Compound  Space group  System  Method  Binding energy of one added He atom [eV]  Volume that one added He atom takes up [Å³]  Change of the cell's net moment with one He atom added [μB]
Zr6GaN4  Cmcm, #63  helium interstitial defect  DFT (r2SCAN)  -2.89  4.5  0.00